LDA gives HfCu2 [I4/mmm] an average DOS within approximately ±0.2 eV of the Fermi level of 0.487 states/eV per atom and a mean carrier speed at the Fermi energy of 2.841 10⁵ m/s.
Stillinger-Weber (force field) predicts that Zn2CdHgS3Se [Amm2] (+2.25% biaxial strain in the (100) plane, other dimensions held) has a strain energy of 11.46 meV atom⁻¹ and an average in-plane stress (σ_xx + σ_yy)/2 (tensile > 0) of 3.436 GPa.
HSE gives Zn2Hg3Te5 [I-4m2] a theoretical VBM–CBM gap of 0.7 eV.
r²SCAN gives RuGe2 [C2/m] (-0.5% uniaxial strain along [100]) a theoretical VBM–CBM gap of 0.0 eV.
GGA-PBEsol predicts that AgCuCdSiTe4 [I-4] (+2% biaxial strain in the (110) plane) (remark: without LO-TO splitting) has an ω_max(Γ) of 335 cm⁻¹.
MS-PBEl predicts that V3WSi2C2 [P3m1] (on the lattice of V3WAl2C2) has an average DOS within approximately ±0.2 eV of the Fermi level of 0.818 states/eV per atom.
rev-vdW-DF2 gives ScAu2Sn [I4/mmm] an average DOS within approximately ±0.2 eV of the Fermi level of 0.364 states/eV per atom and a mean carrier speed at the Fermi energy of 8.808 10⁵ m/s.
rVV10 gives cadmium cyanamide [C2/m] a formation energy from the elements of 0.0 eV atom⁻¹.
LDA predicts that K5H4Cl [Immm] has a theoretical VBM–CBM gap of 3.3 eV.
GGA-PBEsol predicts that BaNiSO [Cmcm] has a volume of 18 Å³ per atom.
GW (G₀W₀@r2SCAN) gives CaMg3Se4 [Cm] a theoretical minimum direct energy gap of 4.281 eV.
r²SCAN predicts that Be2Si2P3As [C2] has a directionally averaged hole effective mass (harmonic mean) of 0.284 m0, a G_H of 73.32 GPa, a modulus of elasticity (Hill average) of 175.3 GPa, a Hill-averaged Poisson ratio of 0.195 and a longitudinal acoustic velocity (polycrystalline average) of 8.146 km s⁻¹.
HSE gives SrPtAl3 [I4mm] a bulk modulus of 79 GPa.
r2SCAN+D3(BJ)-ATM predicts that Mg4TaNbN6 [C2] has a conduction-band effective mass of 0.42 m0.
HSE predicts that Sc4Au3Al [R-3m] (at 3 GPa) has a volume of 19 Å³ per atom.
vdW-DF-cx predicts that RhNi2Co3 [P4/mmm] has an average DOS within approximately ±0.2 eV of the Fermi level of 1.384 states/eV per atom, a near-E_F spin polarization of -56.95 % and a largest on-site spin moment of 1.712 μ_B.
PET-OMat-S (machine-learned potential) predicts that YZr3Al8 [P3m1] has a G_H of 78.08 GPa, a modulus of elasticity (Hill average) of 186.5 GPa, an elastic stiffness coefficient c11 of 214.4 GPa, an elastic stiffness coefficient c12 of 44.74 GPa, an elastic stiffness coefficient c13 of 53.23 GPa and an elastic stiffness coefficient c33 of 184.2 GPa.
r2SCAN+D3(BJ)-ATM predicts that Na2LiInCl6 [R3] has a formation energy from the elements of -1.9 eV atom⁻¹.
PET-OMat-S (machine-learned potential) predicts that Cu3AlNi2 [P3m1] (on the lattice of Ru3AlNi2) (remark: without LO-TO splitting) has an ω_max(Γ) of 322 cm⁻¹.
GGA-PBEsol gives CsAgCdTe2 [I-4m2] a theoretical VBM–CBM gap of 1.0 eV.
DD-RSH-CAM predicts that ZnN6 [C2] (+3% uniaxial strain along [100]) has a theoretical minimum direct energy gap of 6.943 eV.
MACE-MPA-0 (machine-learned potential) gives W2MoC2Si [Amm2] a bulk modulus of 278 GPa.
r2SCAN+SOC gives Ta2Al [I4/mmm] a volume of 17 Å³ per atom.
HSE12 gives Ru2NiAl3 [P4/mmm] (remark: without LO-TO splitting) an ω_max(Γ) of 386 cm⁻¹.